Computed values

With DFT (PBEsol), we obtain for a Pb-on-As substitution (Pb(As)) in tetragonal NbSiAs [P4/nmm] (1 in 8) a substitution energy of 1.9 eV.

With DFT (PBE), we obtain for a 2D form of ordered In2Te2.5S0.5 an average nearest-neighbor distance ⟨d_NN⟩ of 2.861 Å, a z_max − z_min of the atomic positions of 6.930 Å, an a-axis lattice constant of 4.061 Å, a b-axis lattice constant of 7.563 Å, an avg. distance from S to its 3 NNs of 2.805 Å and an avg. distance from Te to its 3 NNs of 2.934 Å.

Calculations on triclinic ordered Al0.25In0.75Se [P1] with r²SCAN+D3(BJ) yield a maximum phonon frequency at Γ (simulation cell) of 329.5 1/cm.

Calculations on the (001) surface of InSe [Pnnm] (6.2 Å film) with DFT (PBEsol) yield an E_surf of 0.5 J/m^2.

Calculations on LiAl [R-3m] (under +2% of biaxial strain in the (111) plane) with DFT (PBE) yield an electronic DOS in a window of about ±0.4 eV centered on the Fermi energy of 0.170 states/eV per atom.

With DFT (PBE), we obtain for rhombohedral Y2CoAgBi2(11-20) surface [R3m] (4.6 Å film) an electron affinity (EA) of 3.4 eV.

With revPBE, we obtain for orthorhombic BaScO2I(100) surface [Cmcm] (12.1 Å film) a theoretical minimum direct energy gap of 1.945 eV.

Calculations on orthorhombic AuIn2Sn2 [Fmm2] with PET-OMAD-S (machine-learned potential) (remark: doubtful) yield a Hill shear modulus of 7.52 GPa, a Hill Young's modulus E_H of 21.57 GPa, a ν (Hill average) of 0.433, an isotropic aggregate V_P of 2.624 km s⁻¹, a v_t (polycrystal) of 0.901 km s⁻¹ and a θ_D^el of 106.0 K.